First-principles data

With PBEsol, we obtain for a neutral nitrogen vacancy in trigonal TaVN in P3m1, #156 (27-atom supercell, referenced to the pure elements) a defect formation energy of 3.19 eV.
Calculations on neutral germanium on the iridium site in cubic TiMnIrGe in F-43m, #216 (32-atom supercell, referenced to the pure elements) with TM (remark: doubtful: it includes the strain energy of another functional's geometry) yield a defect formation energy of 3.01 eV.
Calculations on a neutral Al vacancy (next to 10 Al and 1 Ni) in RuNiAl12 in Amm2 (42-atom cell, from the pure elements) with r2SCAN+SOC (remark: doubtful: it includes the strain energy of another functional's geometry) yield a defect formation energy of -0.21 eV.
Calculations on a neutral V interstitial in PtV2Se6 in C2/m (27-atom cell, from the pure elements) with TM (remark: doubtful: it includes the strain energy of another functional's geometry) yield a defect formation energy of -0.80 eV.
Calculations on a neutral Mg-on-Zr antisite in Mg2ZrO4 in Fd-3m (28-atom cell, from the pure elements) with LDA (remark: doubtful: it includes the strain energy of another functional's geometry) yield a defect formation energy of 7.75 eV.
With r2SCAN+D4+SOC, we obtain for a neutral Te vacancy (site 1 of 2) in Mg3Cd3S4Te2 in Pm (48-atom cell, from the pure elements) (remark: doubtful: it includes the strain energy of another functional's geometry) a defect formation energy of 2.41 eV.
With OFR2, we obtain for neutral yttrium on the tin site in tetragonal YAlSn2 in P4/mmm, #123 (32-atom supercell, referenced to the pure elements) (remark: doubtful: it includes the strain energy of another functional's geometry) a defect formation energy of -0.35 eV.
Calculations on a neutral tantalum vacancy (site 1 of 3) in trigonal Ta3W3C2N4 in P3m1, #156 (48-atom supercell, referenced to the pure elements) with LDA (remark: doubtful: it includes the strain energy of another functional's geometry) yield a defect formation energy of 3.85 eV.
With optB88-vdW, we obtain for neutral palladium on the lanthanum site in cubic LaPd7 in Fm-3m, #225 (supercell size: 32 atoms, chemical potential limit: Pd-rich) (remark: doubtful: it includes the strain energy of another functional's geometry) a defect formation energy of 0.30 eV.
Calculations on neutral rhodium on the boron site in tetragonal ScRh2CoB in P4/mmm, #123 (30-atom supercell, referenced to the pure elements) with HSE06 (remark: doubtful: it includes the strain energy of another functional's geometry) yield a defect formation energy of 2.62 eV.
Calculations on a neutral aluminum vacancy (site 1 of 5) in monoclinic ordered AlP0.8As0.2 in Cm, #8 (50-atom supercell, referenced to the pure elements) with PBEsol yield a defect formation energy of 4.51 eV.
With PET-MAD-S 1.6+D3(BJ) (machine-learned potential), we obtain for a neutral Se vacancy (site 3 of 7) in Ti2Sn2SSe7 in P3m1 (36-atom cell, from the pure elements) a defect formation energy of 1.47 eV.
Calculations on neutral carbon on the germanium site (site 2 of 3) in orthorhombic Ge3Si6C in Imm2, #44 (50-atom supercell, referenced to the pure elements) with BEEF-vdW (remark: doubtful: it includes the strain energy of another functional's geometry) yield a defect formation energy of 0.19 eV.
With PET-OMat-S (machine-learned potential), we obtain for a neutral copper vacancy in tetragonal TlCuMnSe2 in I-4m2, #119 (25-atom supercell, referenced to the pure elements) (remark: not the ground state) a defect formation energy of -0.10 eV.
Calculations on neutral tantalum on the silicon site in tetragonal Ta3Si2 in P4/mbm, #127 (supercell size: 30 atoms, chemical potential limit: Si-rich) with SevenNet-l3i5 (machine-learned potential) yield a defect formation energy of 3.65 eV.
Calculations on neutral germanium on the tin site in triclinic SnGe6 in P-1, #2 (supercell size: 28 atoms, chemical potential limit: Ge-rich) with PET-OMAD-S (machine-learned potential) yield a defect formation energy of 0.06 eV.
Calculations on a neutral tellurium vacancy (site 7 of 7) in triclinic ordered MoS0.25Te1.75 in P1, #1 (24-atom supercell, referenced to the pure elements) with MACE-MPA-0 (machine-learned potential) (remark: doubtful: it includes the strain energy of another functional's geometry) yield a defect formation energy of 2.03 eV.
Calculations on a neutral platinum vacancy (site 1 of 5) in tetragonal Y3Pt12Ga in P4/mmm, #123 (32-atom supercell, referenced to the pure elements) with optPBE-vdW (remark: doubtful: it includes the strain energy of another functional's geometry) yield a defect formation energy of 1.59 eV.
With PET-OMat-S (machine-learned potential), we obtain for a neutral palladium vacancy (site 2 of 5) in tetragonal MgSc3Pd12 in P4/mmm, #123 (32-atom supercell, referenced to the pure elements) a defect formation energy of 1.39 eV.
Calculations on a neutral tantalum vacancy in orthorhombic Ta2Pd in Fmmm, #69 (supercell size: 27 atoms, chemical potential limit: Ta-rich) with r2SCAN-L (remark: doubtful: it includes the strain energy of another functional's geometry) yield a defect formation energy of 2.47 eV.
Calculations on a neutral tellurium vacancy (site 1 of 2) in rhombohedral Y8SiBi3Te4 in R-3m, #166 (32-atom supercell, referenced to the pure elements) with HSE06 (remark: doubtful: it includes the strain energy of another functional's geometry) yield a defect formation energy of 4.20 eV.
With HSE06, we obtain for neutral platinum on the germanium site in monoclinic Pt5PdGe2Si in Cm, #8 (27-atom supercell, referenced to the pure elements) (remark: doubtful: it includes the strain energy of another functional's geometry) a defect formation energy of 2.45 eV.
With MACE-MPA-0 (machine-learned potential), we obtain for a neutral nitrogen vacancy (site 4 of 5) in monoclinic ordered In0.2Ga0.8N in Cm, #8 (30-atom supercell, referenced to the pure elements) a defect formation energy of 1.94 eV.
Calculations on neutral indium on the silver site (site 3 of 8) in trigonal AuAg8In3 in P3m1, #156 (48-atom supercell, referenced to the pure elements) with SevenNet-0 (machine-learned potential) yield a defect formation energy of -0.42 eV.
Calculations on a neutral Sb interstitial in In3As2Sb in P-3m1 (24-atom cell, from the pure elements) with mBEEF (remark: doubtful: it includes the strain energy of another functional's geometry) yield a defect formation energy of 1.40 eV.
Calculations on a neutral calcium vacancy in rhombohedral Ca3LaY3Te8 in R-3m, #166 (30-atom supercell, referenced to the pure elements) with PET-OMAD-S (machine-learned potential) yield a defect formation energy of 1.80 eV.
With PBEsol, we obtain for a neutral P interstitial in MnPt5P in P4/mmm (28-atom cell, from the pure elements) a defect formation energy of 1.87 eV.
Calculations on a neutral Cs vacancy in Cs2ThCl6 in P-3m1 (27-atom cell, from the pure elements) with PBEsol yield a defect formation energy of 5.67 eV.
Calculations on a neutral Mg-on-Sr antisite (next to 12 Ag, 3 Mg and 1 Sr) in Sr3MgAg8 in Cm (36-atom cell, from the pure elements) with PBEsol yield a defect formation energy of 0.33 eV.
With PBEsol, we obtain for a neutral Ir-on-Pt antisite in V2Ir3Pt3 in P-6m2 (24-atom cell, from the pure elements) a defect formation energy of -0.21 eV.
Calculations on a neutral zirconium vacancy (11-fold site) in trigonal Zr6VSb2 in P31m, #157 (27-atom supercell, referenced to the pure elements) with PBEsol yield a defect formation energy of 3.05 eV.
With SevenNet-0 (machine-learned potential), we obtain for neutral interstitial oxygen in monoclinic ordered Sn0.5Ge0.5Se in P21/c, #14 (32-atom supercell, referenced to the pure elements) (remark: doubtful: it includes the strain energy of another functional's geometry) a defect formation energy of -0.99 eV.